SnNi2Zr2 (1 0 0) (P42/mnm, No. 136), 14.0 Å thin film by r²SCAN => work function 3.62 eV
BiCuS2 (0 1 0) (Fdd2, No. 43), 9.7 Å thin film by HSEsol (remark: doubtful: the cells may differ in a second way, such as a distortion that only some of them made, so their differences needn't come from the stated change) => electron affinity 3.61 eV
ZrNb2N3 (R32), neutral Nb vacancy (site 2 of 2), 48-atom cell, from the pure elements by MS-B86bl (remark: doubtful: it includes the strain energy of another functional's geometry) => defect formation energy 0.92 eV
Au5Ca4Si3 (Cm, No. 8), substitutional Sb on the Si site (SbSi) (site 3 of 3), site fraction 1/9 by r2SCAN+D3(BJ) => density of states within about 0.4 eV of the Fermi level 0.304 states/eV per atom
Ba3SiO5 (P-43m, No. 215), substitutional Al on the Si site (AlSi), site fraction 1/4 by MACE-MPA-0 (machine-learned potential) => substitution energy 1.39 eV
Ga6In2Se7S, substitutional Te on the Se site (TeSe) (site 1 of 7) in a sheet, site fraction 1/14 by HISS+SOC => electron affinity 3.65 eV
La2SrP (11-20) (R3m, No. 160), 4.1 Å thin film by r²SCAN => density of states within about 0.2 eV of the Fermi level 1.568 states/eV per atom
V2Sc2GeSi (P4mm, No. 99), substitutional Hf on the Sc site (Hf_Sc) (5-fold site), x_Hf = 12.5% by GGA-PBEsol => density of states within about 0.4 eV of the Fermi level 0.840 states/eV per atom, net spin moment of the cell 0.001 μB, largest spin moment on one atom 0.000 μB
T2-Ta5B2Si, neutral Ta vacancy (VTa) (4-fold site), 32-atom supercell by GGA-PBEsol => density of states within about 0.4 eV of the Fermi level 0.314 states/eV per atom
MgCdZn4O6 (Cmmm) by MACE-MPA-0 (machine-learned potential) => bulk modulus 156 GPa
CaPt3B (P-6m2), neutral O interstitial, 30-atom cell by HSE12s => density of states within about 0.4 eV of the Fermi level 0.218 states/eV per atom
Pd9Cr2Sb (P4/mmm, No. 123), neutral C in an interstitial position (C_i), vs. pure elements, 24 atoms/cell by MS-PBEl (remark: doubtful: it includes the strain energy of another functional's geometry) => defect formation energy 1.54 eV